First-principles data

* bare Mo(110) slab, bis(cyclopentadienyl)dihydridomolybdenum adsorbed, 1.12 nm² cell: r2SCAN+rVV10 (remark: the adsorbed molecule has a nearly broken bond) closest C···Mo contact, C of the molecule to Mo of the surface 2.18 Å, closest H···Mo contact, H of the molecule to Mo of the surface 1.93 Å, shortest Mo–Mo distance between the molecule and the surface 3.15 Å, maximum Mo-C bond elongation upon adsorption 85 %, net molecular charge in the adsorbed state (Bader partitioning) -1.65 e